DFT results

compound, symmetry, system, theory, electron affinity [eV]
TlCdSbCl6, P312, "(11-20) surface, 13.7 Å film", HSEsol, 3.16